| Compound | System | Functional | Remark | Isotropic C-13 hyperfine coupling of the atom with the most spin at charge state 0 [MHz] |
|---|---|---|---|---|
| a C dangling bond (backed by three Si) near the interface of SiO2 on the polar faces of 4H-SiC (model 4) | 0.9 Å into the 4H-SiC from interface 2, the C face, (000-1), of 4H-SiC against SiO2 | HSE06 hybrid DFT | one site in one model; this method missed its lab check | 98.7 |